First-principles data

Within r2SCAN+SOC, Ca6AlFeO2 (Fm-3m, cubic) (remark: doubtful) is found to have a magnetization M of 0.40 μB/atom.
Within DFT-LDA, Hf4S2Se5Te (Pm, monoclinic) is found to have a calculated gap between the highest occupied and lowest unoccupied levels of 0.000 eV.
Zr2WVC4 (R3m, rhombohedral) was studied in DFT (PBEsol), where its average volume per atom equals 11.0 Å^3/atom.
Within DFT-LDA, the neutral O vacancy (V_O) (site 1 of 9) in GaAlO3 (Cm, monoclinic) (30-atom host supercell, chemical potentials taken from the elemental phases) (remark: doubtful: it includes the strain energy of another functional's geometry) is found to have an E_form of 5.03 eV.
Within DFT-LDA, SrSbH (P1, triclinic) is found to have an average DOS within approximately ±0.4 eV of the Fermi level of 0.137 states/eV per atom.
I at the Se position (I_Se) (site 3 of 3) in Cs2La2SSe3 (P3m1, trigonal) (1-in-12 replacement) was studied in r2SCAN meta-GGA, where its cell parameter a equals 4.444 Å, its cell length c equals 16.71 Å, its average distance from the dopant site to its 3 nearest neighbors equals 3.327 Å and its ΔV/V (per-atom volumes) equals 0.745 %.
The neutral K self-interstitial (K_i) in KGeVCl6 (P312, trigonal) (27-atom host supercell, chemical potentials taken from the elemental phases) was studied in vdW-DF-C09 (remark: doubtful: it includes the strain energy of another functional's geometry), where its E_form equals -2.92 eV.
Within r2SCAN meta-GGA, Al2BP2As(11-20) surface (P3m1, trigonal) (film thickness 3.7 Å) is found to have a VBM depth below vacuum of 5.83 eV.
Within r2SCAN-L, AgAl7 (P4/mmm, tetragonal) (remark: doubtful) is found to have an average DOS within approximately ±0.4 eV of the Fermi level of 0.363 states/eV per atom.
Within DFT-LDA, a (11-20) slab of Ti6GaN (slab thickness of about 12 Å, surface indexed in the ordered cell) is found to have a workfunction of 3.89 eV.
Within vdW-DF, Ba2SrFeO6 (I4/m) is found to have a magnetization M of 0.40 μB/atom.
Within DFT (PBEsol), the neutral S vacancy (V_S) (site 2 of 5) in Cd5ZnS5Te (P3m1, trigonal) (36-atom host supercell, chemical potentials taken from the elemental phases) is found to have an E_form of 2.96 eV.
Within HSE06 hybrid DFT, Sc4IrCu2Zn(10-10) surface (R-3m, rhombohedral) (film thickness 5.3 Å) is found to have a calculated band gap of 0.00 eV.
Within HSE06 hybrid DFT, CoNiGe (Pmc21) is found to have a calculated band gap of 0.00 eV.
Within DFT (PBEsol), a neutral Li vacancy in LiTl2TiCl6 (R-3) (40-atom cell) is found to have a DOS spin polarization near E_F of 86.48 %, a net magnetic moment of the simulation cell (spin only) of 3 Bohr magnetons and a largest on-site spin moment of 0.654 Bohr magnetons.
YbNi2P2(100) surface (I4/mmm, tetragonal) (film thickness 9.6 Å) was studied in r2SCAN meta-GGA, where its workfunction equals 4.03 eV.